Crystal	Space group	Case	Functional	Remark	Formation energy E_f [eV]
SnSiO4	#7	Vac_Sn[0], 24-atom supercell, referenced to the pure elements	DFT (PBEsol)	doubtful: the cell isn't fully relaxed	9.5
indium mononitride	-	C_i[0], In-rich limit, 36-atom supercell	r2SCAN meta-GGA	-	4.3
CdZn2S3	P3m1	neutral Zn vacancy (site 1 of 4), 36-atom cell, from the pure elements	optB88-vdW	doubtful: it includes the strain energy of another functional's geometry	4.1
Cs2ClI	#166	Cl_i[0], 28-atom supercell, referenced to the pure elements	DFT (PBEsol)	doubtful: it includes the strain energy of another functional's geometry	0.6
SnHfSi2O8	#119	Vac_O[0] (3-fold site), 36-atom supercell, referenced to the pure elements	MS2	doubtful: it includes the strain energy of another functional's geometry	5.5
AlSc2N3	#71	Li_i[0], 30-atom supercell, referenced to the pure elements	RPBE	doubtful: it includes the strain energy of another functional's geometry	2.7
trisilver arsenide	#194	Vac_As[0], Ag-rich limit, 24-atom supercell	r2SCAN meta-GGA	-	0.8
Ru4GeSi3	#146	Vac_Ge[0], 32-atom supercell, referenced to the pure elements	DFT (PBE)	doubtful: it includes the strain energy of another functional's geometry	1.9